First-principles data

BEEF-vdW, on RPBE's structures run on Fe3Ge (space group Fm-3m), (110) surface, slab: large finished: energy of adsorption E_ad of nitrogen at the BEEF-vdW level = -0.66 eV, energy of adsorption E_ad of oxygen at the BEEF-vdW level = -0.78 eV, E_ads(N) − E_ads(O) (BEEF-vdW) = 0.12 eV